chalcopyrite BeSiAs2 (I-42d); Boltzmann equation in r²SCAN+rVV10; share of the lattice thermal conductivity that is tunnelling between modes in r2SCAN with dispersion forces at 300 K 0.34 %; ratio of the best direction's lattice thermal conductivity to the worst's at 300 K by the Boltzmann equation in r2SCAN 1.02; lattice thermal conductivity in its worst direction at 300 K by the Boltzmann equation in r2SCAN 126.89 W/(m K); mean width of the phonons, as a share of their frequency, in r2SCAN with dispersion forces at 300 K 0.2 %; mean lattice thermal conductivity at 300 K by the Boltzmann equation in r2SCAN 127.73 W/(m K)
Cu2HgSiTe2Se2 (C2); Boltzmann equation in r²SCAN+rVV10; share of the lattice thermal conductivity that is tunnelling between modes in r2SCAN with dispersion forces at 300 K 5.69 %; ratio of the best direction's lattice thermal conductivity to the worst's at 300 K by the Boltzmann equation in r2SCAN 1.47; lattice thermal conductivity in its worst direction at 300 K by the Boltzmann equation in r2SCAN 1.18 W/(m K); mean width of the phonons, as a share of their frequency, in r2SCAN with dispersion forces at 300 K 3.2 %; mean lattice thermal conductivity at 300 K by the Boltzmann equation in r2SCAN 1.53 W/(m K)
Ca3SbBO3 (P63/mmc); Boltzmann equation in r²SCAN+rVV10; share of the lattice thermal conductivity that is tunnelling between modes in r2SCAN with dispersion forces at 300 K 8.72 %; ratio of the best direction's lattice thermal conductivity to the worst's at 300 K by the Boltzmann equation in r2SCAN 1.25; lattice thermal conductivity in its worst direction at 300 K by the Boltzmann equation in r2SCAN 2.80 W/(m K); mean width of the phonons, as a share of their frequency, in r2SCAN with dispersion forces at 300 K 3.9 %; mean lattice thermal conductivity at 300 K by the Boltzmann equation in r2SCAN 3.03 W/(m K)
B3 MgTe; Boltzmann equation in r²SCAN+rVV10; share of the lattice thermal conductivity that is tunnelling between modes in r2SCAN with dispersion forces at 300 K 0.73 %; ratio of the best direction's lattice thermal conductivity to the worst's at 300 K by the Boltzmann equation in r2SCAN 1.00; lattice thermal conductivity in its worst direction at 300 K by the Boltzmann equation in r2SCAN 15.24 W/(m K); mean width of the phonons, as a share of their frequency, in r2SCAN with dispersion forces at 300 K 0.8 %; mean lattice thermal conductivity at 300 K by the Boltzmann equation in r2SCAN 15.24 W/(m K)
HgCd4Te5 (R3m); Boltzmann equation in r²SCAN+rVV10; share of the lattice thermal conductivity that is tunnelling between modes in r2SCAN with dispersion forces at 300 K 8.50 %; ratio of the best direction's lattice thermal conductivity to the worst's at 300 K by the Boltzmann equation in r2SCAN 1.48; lattice thermal conductivity in its worst direction at 300 K by the Boltzmann equation in r2SCAN 0.99 W/(m K); mean width of the phonons, as a share of their frequency, in r2SCAN with dispersion forces at 300 K 4.7 %; mean lattice thermal conductivity at 300 K by the Boltzmann equation in r2SCAN 1.30 W/(m K)
Cs2Cu2TiTe4 (C222); Boltzmann equation in r²SCAN+rVV10; share of the lattice thermal conductivity that is tunnelling between modes in r2SCAN with dispersion forces at 300 K 5.07 %; ratio of the best direction's lattice thermal conductivity to the worst's at 300 K by the Boltzmann equation in r2SCAN 1.46; lattice thermal conductivity in its worst direction at 300 K by the Boltzmann equation in r2SCAN 1.07 W/(m K); mean width of the phonons, as a share of their frequency, in r2SCAN with dispersion forces at 300 K 1.8 %; mean lattice thermal conductivity at 300 K by the Boltzmann equation in r2SCAN 1.36 W/(m K)